Simulation summary

crystal; system; theory; remark; initial-state chemical shift of the O 1s binding energy from its mean in the defect-free film [eV]; initial-state O 1s core-level binding energy shift relative to the same atom in the defect-free structure [eV]
InGaZnO4 in a low-density amorphous state at 4.75 g/cm³; "O atom (bonded to 1 Ga and 2 Zn; 3.86 Å from the defect) at an O vacancy holding two H (charge +2; as one H on metal and a hydroxyl; the missing O was bonded to 2 In and 1 Ga; nearest metals Ga at 1.7 Å, In at 2.0 Å, In at 2.4 Å, Ga at 3.3 Å and Zn at 3.8 Å)"; r2SCAN meta-GGA; "not checked against measurements; a learned potential made the glass; without the cell's charged background, about 0.2 eV higher per unit of positive charge; with the core hole its sign may differ"; 0.15; 0.05
amorphous In-Ga-Zn oxide (In:Ga:Zn = 2:1:1); "O atom (bonded to 2 In and 1 Ga; 2.44 Å from the defect) at an O vacancy holding two H (charge +2; as one H on metal and a hydroxyl; the missing O was bonded to 4 In; nearest metals In at 2.0 Å, In at 2.3 Å, In at 2.4 Å, In at 2.7 Å and In at 3.6 Å)"; r2SCAN meta-GGA; "not checked against measurements; a learned potential made the glass; without the cell's charged background, about 0.2 eV higher per unit of positive charge; with the core hole its sign may differ"; 0.07; 0.37
amorphous In-Ga-Zn oxide (In:Ga:Zn = 1:3:2); "O atom (bonded to 1 In and 2 Zn; 3.05 Å from the defect) at an O vacancy (charge +2; the missing O was bonded to 1 In, 1 Ga and 1 Zn; nearest metals Zn at 2.4 Å, In at 2.9 Å, Ga at 3.2 Å, Ga at 3.3 Å and Ga at 3.4 Å)"; r2SCAN meta-GGA; "not checked against measurements; a learned potential made the glass; without the cell's charged background, about 0.2 eV higher per unit of positive charge; with the core hole its sign may differ"; -0.69; 0.27
non-crystalline In2O3; "O atom (bonded to 3 In; to 4 In without the defect; 2.58 Å from the defect) at an O vacancy holding one H (charge +1; as H on metal; the missing O was bonded to 4 In; nearest metals In at 1.8 Å, In at 2.6 Å, In at 2.6 Å, In at 3.6 Å and In at 3.6 Å)"; r2SCAN meta-GGA; "not checked against measurements; a learned potential made the glass; includes a lasting rearrangement of the glass; without the cell's charged background, about 0.2 eV higher per unit of positive charge; with the core hole its sign may differ"; 0.16; -0.32
amorphous In-Ga-Zn oxide (In:Ga:Zn = 5:1:6); "O atom (bonded to 2 In and 2 Zn; 3.60 Å from the defect) at an O vacancy (charge 0; the missing O was bonded to 3 In; nearest metals In at 1.3 Å, In at 2.2 Å, In at 3.0 Å, Zn at 3.3 Å and In at 3.3 Å)"; r2SCAN meta-GGA; "not checked against measurements; a learned potential made the glass; includes a lasting rearrangement of the glass; with the core hole its sign may differ"; -0.12; 0.10
a-InGaZnO (In:Ga:Zn = 10:1:1); "O atom (bonded to 2 Ga and 1 Zn; 2.87 Å from the defect) at interstitial H (charge +1; as a hydroxyl; nearest metals Zn at 2.4 Å, In at 2.6 Å, Ga at 2.6 Å, In at 2.7 Å and In at 2.8 Å)"; r2SCAN meta-GGA; "not checked against measurements; a learned potential made the glass; without the cell's charged background, about 0.2 eV higher per unit of positive charge; with the core hole its sign may differ"; 0.42; 0.00
a-InGaZnO (In:Ga:Zn = 3:1:2); "O atom (bonded to 2 In and 2 Zn; to 2 In and 1 Zn without the defect; 3.44 Å from the defect) at interstitial H (charge -1; as a hydroxyl; nearest metals In at 2.4 Å, In at 2.5 Å, Ga at 2.6 Å, Zn at 2.7 Å and Zn at 2.8 Å)"; r2SCAN meta-GGA; "not checked against measurements; a learned potential made the glass; metals trap two of the electrons, and in HSE06 such forms are almost never as stable as charge +1; without the cell's charged background, about 0.2 eV higher per unit of positive charge; with the core hole its sign may differ"; -0.23; -0.07
amorphous GaZnO_x (Ga/Zn = 1/2); "O atom (bonded to 4 Zn; 3.01 Å from the defect) at an O vacancy (charge +2; the missing O was bonded to 4 Zn; nearest metals Zn at 2.1 Å, Zn at 2.4 Å, Zn at 2.5 Å, Zn at 2.9 Å and Ga at 3.0 Å)"; r2SCAN meta-GGA; "not checked against measurements; a learned potential made the glass; includes a lasting rearrangement of the glass; without the cell's charged background, about 0.2 eV higher per unit of positive charge; with the core hole its sign may differ"; -0.13; 0.27
amorphous InZnO_x (In/Zn = 1/5); "O atom (bonded to 5 Zn; to 4 Zn without the defect; 2.85 Å from the defect) at interstitial H (charge -1; as a hydroxyl; nearest metals Zn at 2.4 Å, Zn at 2.4 Å, Zn at 2.6 Å, Zn at 2.8 Å and Zn at 2.9 Å)"; r2SCAN meta-GGA; "not checked against measurements; a learned potential made the glass; it may ionize in a larger cell; metals trap two of the electrons, and in HSE06 such forms are almost never as stable as charge +1; includes a lasting rearrangement of the glass; without the cell's charged background, about 0.2 eV higher per unit of positive charge; with the core hole its sign may differ"; -0.24; -0.44
a-InGaZnO (In:Ga:Zn = 1:3:6); "O atom (bonded to 3 Ga; 3.13 Å from the defect) at an O vacancy (charge 0; the missing O was bonded to 1 Ga and 3 Zn; nearest metals Zn at 1.5 Å, Ga at 1.5 Å, Zn at 2.0 Å, Zn at 2.3 Å and Zn at 3.4 Å)"; r2SCAN meta-GGA; "not checked against measurements; a learned potential made the glass; with the core hole its sign may differ"; 0.40; -0.36
amorphous In-Ga oxide (In:Ga = 3:1); "O atom (bonded to 4 In; 2.89 Å from the defect) at an O vacancy holding two H (charge 0; as two H on metals; the missing O was bonded to 2 In and 2 Ga; nearest metals Ga at 2.1 Å, In at 2.1 Å, Ga at 2.2 Å, In at 2.5 Å and Ga at 3.3 Å)"; r2SCAN meta-GGA; "not checked against measurements; a learned potential made the glass; with the core hole its sign may differ"; 0.08; 0.06
a-InGaZnO (In:Ga:Zn = 1:1:4); "O atom (of a hydroxyl; neighbours Zn at 2.16 Å (which has 5 O), In at 2.20 Å (6 O), In at 2.26 Å (6 O); H at 0.977 Å; 0.98 Å from the defect) at interstitial H (charge +1; as a hydroxyl; nearest metals Zn at 2.5 Å, Zn at 2.5 Å, In at 2.6 Å, Zn at 2.7 Å and In at 2.7 Å)"; r2SCAN meta-GGA; "not checked against measurements; a learned potential made the glass; includes a lasting rearrangement of the glass; without the cell's charged background, about 0.2 eV higher per unit of positive charge; with the core hole its sign may differ"; 0.86; 1.13